{"formula": "Pd3AuBi6Sb2", "sg": "R-3", "xc": "r2SCAN+SOC", "remark": "doubtful: it includes the strain energy of another functional's geometry", "energy of formation [eV per atom]": -0.1}
{"formula": "trigonal ZrTaSe2Te2", "sg": "No. 164", "case": "neutral interstitial Te, 24-atom simulation cell, with respect to the elemental phases", "xc": "PET-OMAD-S (machine-learned potential)", "remark": "doubtful: it includes the strain energy of another functional's geometry", "defect formation energy [eV]": 1.3}
{"formula": "hexagonal NbMo3S4Se4", "sg": "No. 187", "case": "neutral S-on-Se antisite defect (next to 3 Mo), 36-atom simulation cell, with respect to the elemental phases", "xc": "optB88-vdW", "remark": "doubtful: it includes the strain energy of another functional's geometry", "defect formation energy [eV]": -0.8}
{"formula": "tetragonal Cd4SeSTe2", "sg": "No. 82", "xc": "GGA-PBEsol", "volume [Å³ per atom]": 30}
{"formula": "tetragonal RuPt2CuAl8", "sg": "No. 89", "case": "substitutional Fe on the Pt site (next to 8 Al and 2 Cu), 1/8 substitution", "xc": "r²SCAN", "lattice constant a [Å]": 5.999, "lattice constant c [Å]": 5.446, "mean distance from the doped site to its 10 nearest neighbours [Å]": 2.530, "change in volume per atom [%]": 3.680}
{"formula": "monoclinic InGaBi2(110) surface", "sg": "No. 12", "case": "8.5-Å-thick slab", "xc": "r²SCAN", "work function [eV]": 4.1}
{"formula": "rhombohedral La8As5S3", "sg": "No. 166", "xc": "GGA-PBEsol", "elastic constant C33 [GPa]": 113.1, "elastic constant C44 [GPa]": 63.99, "Poisson's ratio (Hill average)": 0.260, "longitudinal speed of sound in a polycrystal [km/s]": 4.735, "transverse speed of sound in a polycrystal [km/s]": 2.698, "elastic Debye temperature [K]": 297.5}
{"formula": "LaYO3", "sg": "P-6m2", "xc": "HSE", "calculated widest gap near the Fermi level [eV]": 3.145, "calculated gap between filled and empty levels [eV]": 3.145}
{"formula": "hexagonal Sc2Ni3Zn(10-10) surface", "sg": "No. 194", "case": "12.9-Å-thick slab", "xc": "PET-OMat-S (machine-learned potential)", "surface energy [J/m²]": 1.6}
{"formula": "triclinic FeRh2Se4", "sg": "No. 2", "xc": "GGA-PBEsol", "lattice constant a [Å]": 3.637, "lattice constant b [Å]": 6.218, "lattice constant c [Å]": 6.336}
{"formula": "tetragonal Sr2MgRh4Ge3", "sg": "No. 115", "case": "neutral Ge-on-Rh antisite defect (site 2 of 3), calculated in a cell of 30 atoms", "xc": "r²SCAN", "density of states within about 0.4 eV of the Fermi level [states/eV per atom]": 0.438}
{"formula": "CaHF", "sg": "Pmc21", "xc": "SevenNet-l3i5+D3(BJ) (machine-learned potential)", "energy of mixing from CaF2 and CaH2 in the Pnma structure [meV/atom]": 19.68}